Simulation summary

1. LaYO2(O2) (Cm): r2SCAN static dielectric constant κ 14.3
2. pyrochlore Gd2Hf2O7: r²SCAN, with HSE06's ε∞ static dielectric constant κ 35.0
3. Mg2CdZnO4 (I-42m): B3LYP static dielectric constant κ 7.3
4. GaAlTe2 (P-6m2): r²SCAN+rVV10 static dielectric constant κ 9.4
5. Fe8O9 (P-1): r²SCAN+U, with PBEsol+U's ε∞ static dielectric constant κ 18.0
6. CuGe12Si16P3 (P1): r2SCAN static dielectric constant κ 15.1
7. Na2HgSiSe4 (I-4): r²SCANh static dielectric constant κ 11.4
8. LiHgPO4 (P-42_1m): r²SCANh static dielectric constant κ 8.0